Calculated properties

## rhombohedral Mg₂HgZnS₄ in R3m
PET-OMat-S (machine-learned potential) results
bulk modulus B: 56 GPa

## orthorhombic ScIn₃GaN₅ in Imm2
DFT-PBEsol results
ΔHf: -0.41 eV/atom

## A15 Mo3Ge in Pm-3n
SCAN+rVV10 results
DOS within ~0.4 eV of EF: 0.477 states/eV per atom

## orthorhombic Hg₂ZnS₃(100) slab in Cmc2₁, 12.1 Å film
PBEsol+SOC results
calculated band gap: 0.97 eV

## monoclinic Zn₄SnGeO₈ in C2/m, neutral O monovacancy (V_O) (next to 1 Sn and 3 Zn), 28-atom cell, from the pure elements
DFT (LDA) results
remark: doubtful: it includes the strain energy of another functional's geometry
formation energy E_f: 4.13 eV

## monoclinic In₄Ga₂SbP₅ in C2
PET-OMAD-S (machine-learned potential) results
bulk modulus B: 63 GPa

## monoclinic Ca₂Pt₂In(010) slab in C2/c, 5.6 Å film
DFT-HSE06 results
remark: doubtful: it includes the strain energy of another functional's geometry
E_surf: 0.89 J/m²

## orthorhombic BaZnSe₂(001) slab in Pnma, 15.2 Å film
DFT-PBEsol results
calculated smallest direct gap: 1.539 eV